{"formula": "amorphous SiO2 slab with an areal density of 4.1 OH per nm²", "case": "etch step (*O)2Si(OH)2 + HF(g) → (*O)2SiF(OH) + H2O(g) (HF replacing OH), at one SiO₄ unit with initial-state Si–O distances of 1.60, 1.63, 1.64 and 1.64 Å, lateral cell area 1.45 nm²", "xc": "transition-state theory on HSE06-D3(BJ)//r2SCAN+rVV10", "remark": "r2SCAN+rVV10 missed its lab check on barriers; one patch of a glass that a learned potential made; one site of one small amorphous model; the surface is metastable, as it has a lower form", "lg(r/s⁻¹) per free surface site at 25 °C, starting from the gas at a pressure of 1 Torr": -4.0, "lg(r/s⁻¹) per free surface site at 250 °C, starting from the gas at a pressure of 1 Torr": -1.4, "lg(r/s⁻¹) per free surface site at 600 °C, starting from the gas at a pressure of 1 Torr": 0.1, "log10 of the kinetic constant in s⁻¹ for the adsorbed molecule passing over the barrier at 25 °C": -3.2, "log10 of the kinetic constant in s⁻¹ for the adsorbed molecule passing over the barrier at 250 °C": 3.2, "log10 of the kinetic constant in s⁻¹ for the adsorbed molecule passing over the barrier at 600 °C": 6.6}
{"formula": "Si(100)-(2×1) passivated with one H per dimer atom (two per dimer)", "case": "etch step (*Si)2(*SiH)SiF + H2O(g) → (*Si)(*SiH)SiF(OH) + *SiH (H2O breaking the Si-Si back bond), 1.18 nm² slab cell", "xc": "transition-state theory on rev-vdW-DF2//r2SCAN+rVV10", "remark": "r2SCAN+rVV10 missed its lab check on barriers", "lg(r/s⁻¹) per free surface site at 25 °C, starting from the gas at a pressure of 1 Torr": -14.8, "lg(r/s⁻¹) per free surface site at 250 °C, starting from the gas at a pressure of 1 Torr": -7.5, "lg(r/s⁻¹) per free surface site at 600 °C, starting from the gas at a pressure of 1 Torr": -3.5, "log10 of the kinetic constant in s⁻¹ for the adsorbed molecule passing over the barrier at 25 °C": -9.6, "log10 of the kinetic constant in s⁻¹ for the adsorbed molecule passing over the barrier at 250 °C": -0.6, "log10 of the kinetic constant in s⁻¹ for the adsorbed molecule passing over the barrier at 600 °C": 4.1}